We ran r2SCAN+rVV10 on the reaction O-H* + Hf(MeCp)2Me(OMe) → O-Hf(MeCp)2(OMe)* + CH4 (Hf(MeCp)2Me(OMe) = methoxo(methyl)bis(methylcyclopentadienyl)hafnium) at a full inhibitor layer of trimethoxy(propyl)silane (bound by Si(nPr)(OMe)3 + H* → SiC5H13O2* + CH4O; 2.8 per nm²), less one molecule per cell, on amorphous SiO<sub>2</sub> film surface with an areal OH density of 4.1/nm² (supercell area of 1.45 nm²) (remark: not checked against measurements; one patch of a glass that a learned potential made; the separated products may be too high; the slab has a lower form) and found that its reaction energy from the separated reactants to the separated products is -1.73 eV.
We ran r2SCAN+rVV10 on one CO2 molecule in CH<sub>2</sub>-bridged OSG (SiCOH) with CH<sub>2</sub> at 25% of the bridging sites (modeled as Si<sub>32</sub>C<sub>16</sub>O<sub>48</sub>H<sub>32</sub>) (most stable location in one simulation box, center-to-nearest-atom distance in undisturbed glass: 2.94 Å, shortest contact: O···H 2.75 Å) (remark: not checked against measurements; the glass is a bond-switching model) and found that its solution energy (relative to the free gas, negative if bound) is -0.47 eV and its ZPE correction to the solution energy is 0.02 eV.
When the rhodium (111) surface with adsorbed NH<sub>2</sub> (A = 1.01 nm²) is calculated with optB88-vdW//rev-vdW-DF2 (remark: the surface itself rearranges; at best metastable in rev-vdW-DF2; a forced packing, past saturation; lies above a mixture of thinner and denser layers in rev-vdW-DF2), the average formation energy per adsorbed species at 13.9 per square nanometre, relative to NH<sub>3</sub> and H<sub>2</sub> in the gas phase is 0.47 eV.
When S substituting for Si at the coincidence interface of tetragonal WSi2(110) with Ta-terminated WC-type TaN(0001) (one solute atom per 0.71 nm², matched at 4:9 surface cells, rotated by 0.2°, TaN strained by 3.1% and 2.3%) is calculated with RPBE (remark: not checked against measurements; an idealized interface, with no sites tried inside the TaN), the solute segregation energy to the energetically preferred site from a substitutional site in bulk WSi<sub>2</sub> (negative if bound) is -1.18 eV.